Computed values

bare Ru(0001), band of the symmetric C-H stretch of CH3 bonded to Pt (3 modes per cell) at the reacting site after the step Pt(MeCp)Me3 → C9H15Pt* + H* (Pt(MeCp)Me3 dissociates at a C-H bond of the ring's methyl), 1.0 nm² cell by rev-vdW-DF2 (remark: such values missed their lab check in r2SCAN+rVV10; the product may have lower forms) => harmonic freq. (intensity-weighted avg.) 2931 cm-1